Crystal & Space group & System & Theory & Remark & Result \\
\hline
bare (110) face of molybdenum & - & MoO2Br2 adsorbed on a full inhibitor layer of (dimethylamino)trimethylsilane (bound by SiMe3(NMe2) → SiC5H14N* + ½ H2; 2.0 per nm²), less one molecule per cell,, 1.54 nm² supercell & r2SCAN+rVV10 & not checked against measurements & adsorption energy of the intact molecule, negative when bound -5.87 eV \\
bare (0001)-oriented Ru & - & band of the in-plane vibration of H bonded to three Ru (2 modes per cell) at the reacting site before the step Cl* + H* → HCl (earlier: HCl dissociates at a bond to H), cell area 1.0 nm² & PBEsol & not checked against measurements & IR intensity per cell from the dynamic dipole normal to the surface 0.1 km/mol \\
H-covered Si(110) & - & band of the bend of SiH bonded to three Si (4 modes per cell) at the reacting site before the step H* + H* → H2(g) (at two bonded surface atoms (Si-H and Si-H)), 1.3 nm² cell & rev-vdW-DF2 & - & intensity-weighted mean harmonic frequency 611 1/cm \\
InGaZnO$_4$ (amorphous) & - & O atom (bonded to 1 Ga and 2 Zn; 3.62 Å from the defect) at interstitial H (charge -1; as a hydroxyl; nearest metals In at 2.6 Å, Zn at 2.6 Å, Ga at 2.7 Å, Ga at 2.8 Å and In at 3.0 Å) & LAK on r2SCAN geometries & such values missed their lab check; a learned potential made the glass; metals trap two of the electrons, and in HSE06 such forms are almost never as stable as charge +1; includes a lasting rearrangement of the glass; the sign means little, as η is near 1 & ¹⁷O NMR quadrupolar coupling parameter C_Q -3.04 MHz \\
FE PbTiO$_3$ (tetragonal, P4mm, (001) orientation) between the Co-terminated faces of two CoAl(001) electrodes shorted together & - & 17 cation-containing layers, PbO facing the electrodes, CoAl of CsCl type strained into registry with the film, atomically abrupt, monodomain & r2SCAN+rVV10 & not checked against measurements; sensitive to spin; carriers spilled into the film in r2SCAN+rVV10, so barriers and fields reflect a pinned band edge, not the interface & D (mid-film) 81.6 μC/cm2 \\
sapphire (Al$_2$O$_3$) & - & Sb incorporated on the Al sublattice, total spin moment of 1 μB in the -3 charge state and 0 μB in the -4 charge state, with a metastable structure in the -4 charge state & HISS & one charge is never the lowest (negative U); an unsure charge correction; this method missed its lab check & trap level E$_t$ − E$_v$ (3-/4-) 8.55 eV; trap depth E$_c$ − E$_t$ (3-/4-) 0.89 eV \\
bare m-HfO$_2$(001) surface & - & ordered monolayer of the phosphonic acid C10H6F17O3P (R-PO(OH)2 → RPO3H* + H*, R = 1H,1H,2H,2H-perfluorodecyl, H* on a surface anion) & BEEF-vdW on rev-vdW-DF2 geometries & not checked against measurements; a small difference, which magnifies errors; at one density or more, protons moved, so the layer isn't quite the equation's product; at one density or more, includes a rearrangement of the surface; at one density or more, the reference surface relaxed to a lower form & incremental reaction energy per added molecule (1.90 → 2.53 nm⁻², negative if exothermic) -2.6 eV \\
*HCO → *CO + *H on RuAl(100) (Al-terminated) & - & - & optB88-vdW//rev-vdW-DF2 & not checked against measurements & ΔE$_{rxn}$ (species adsorbed separately) 0.50 eV \\
cubic ScAl & No. 221 & H trapped at a vacancy of Sc, H adjacent to 2 Al and 3 Sc & r2SCAN & - & H LVM energy (lowest of 3 modes, fixed host) 76 meV; H LVM energy (middle of 3 modes, fixed host) 117 meV; ħω_max of the three H modes (fixed host) 133 meV \\
gaseous Pt(CO)3(PH3) & - & name: tricarbonyl(phosphine)platinum & ωB97M-V//ωB97X-D3(BJ) & - & C 2p weight in the excess-electron MO of the fragmented anion 61 %; O 2p weight in the excess-electron MO of the fragmented anion 23 %; contribution from outside the free atoms' occupied shells to the added electron's orbital in the fragmented anion 13 %; root-mean-square (RMS) radius of the attached electron's orbital in the fragmented anion 2.5 angstrom \\
methyl-terminated amorphous SiO$_2$ with residual OH (2.8 Si-CH$_3$ and 1.4 OH per nm²), a model of SiOCH & - & reaction O-H* + SiH(NMe2)3 → O-Si(NMe2)3* + H2 (SiH(NMe2)3 = tris(dimethylamino)silane), 1.45 nm² supercell & rev-vdW-DF2//r2SCAN+rVV10 & not checked against measurements; one patch of a glass that a learned potential made; the slab may have a lower form & reaction energy to the adsorbed products, relative to the separated reactants -1.72 eV; ΔE, separated reactants → separated products -1.63 eV; energy required to desorb the gaseous product 0.09 eV \\
one Li adatom on free-standing monolayer 1T-PtSe$_2$ with one Pt vacancy & - & landing site for approach from below & r2SCAN+rVV10 & - & q$_{Bader}$(Li) 0.91 e; Hirshfeld magnetic moment of Li 0.01 μ_B; total spin moment M$_{tot}$ 1 μ_B; distance of closest approach between Li and Pt atoms 2.61 angstrom \\
CuAu-I ordered InGaAs2 & P-4m2 & vacancy of Ga, an ordered alloy, in its lowest form at each charge & DD-r2SCAN & not checked against measurements & ΔV$_{rel}$ (q = -3, E$_F$ = E$_V$) -12.3 Å3; relaxation volume for q = -3, E$_F$ at the CBM -60.2 Å3; sensitivity of the defect formation energy to biaxial tensile strain in the (001) plane, charge state -3, electron chemical potential at the VBM 124 meV/%; strain derivative of the defect formation energy, dE_f/dε, for uniaxial tensile stress along [100] (tetragonal cell axes), q = -3, E$_F$ at the VBM 61 meV/% \\
amorphous phase of Zn$_2$SiO$_4$ & - & reaction Si-O + H2O → Si-OH + H-O of one molecule with one Si-O bond, one site chosen for a low-lying TS, bond length 1.6 Å, attacked Si neighbors: 4 O, leaving O neighbors: 1 Si + 1 Zn, Si–O–Zn angle: 109° & PBE0-D3(BJ) on r2SCAN+rVV10 geometries & barely checked against measurements; a learned potential made the glass; other bonds change too; probably about 0.2 eV too low, to judge by coupled cluster on molecules; the search is unsure in glasses with a metal; the highest of 2 saddles & transition state energy E$_{TS}$ (referenced to the free gas and pristine glass) -0.22 eV \\
4H-SiC & P63mc & Si on C's site next to a vacancy of C, 4H polytype, charge +2, on the C site with 4 Si at 1.89 Å, atom: Si with 3 C at 1.81 Å, 2.2 Å from the defect & r2SCAN ΔSCF & such values missed their lab check; the frozen core may make Si's shifts 10 to 20% too large & ΔE$_B$(Si 2p) relative to the same site in the perfect lattice 1.29 eV; Si 2p XPS chemical shift vs. the mean of all silicon sites in the defect-free crystal 1.27 eV; Si 2p initial-state CLS vs. the equivalent site in defect-free bulk 1.61 eV; final-state term of the Si 2p CLS (referenced to the equivalent site in the defect-free bulk) -0.32 eV \\
gas-phase reaction GaH2(NiPr2) → GaH3 + iPrN=CMe2 & - & - & r2SCAN-D4//PBE0-D3(BJ) & not checked against measurements; the saddle lies below the separated products & single-step barrier height in enthalpy at 298 K 114.9 kJ/mol \\